Calculated properties

compound; case; theory; remark; result
reaction Si2Cl6* → 2 SiCl3* on Si-terminated C54-TiSi2(111) precovered with 8.8 Si per nm²; 1.36 nm² cell; rev-vdW-DF2; "this method missed its lab check on clean surfaces' barriers; DFT didn't follow the whole path"; "activation barrier from the adsorbed reactant 1.04 eV; reverse activation barrier from the separately adsorbed products 2.10 eV; energy of the transition state relative to the gas-phase reactant 0.49 eV"
InN (000-1) face covered with adsorbed hydrogen; reaction NH2(g) + H* → NH3(g) (abstraction by a radical) at a surface N atom, H on three top atoms in four, 1.30 nm² cell; r2SCAN+rVV10; not checked against measurements; "adsorption energy before reaction (negative if bound) -0.68 eV; reaction energy (from the separated reactants to the separated products) -0.11 eV; reaction energy (from the separated reactants to the adsorbed products, before desorption) -0.56 eV; desorption energy of the gaseous product 0.45 eV"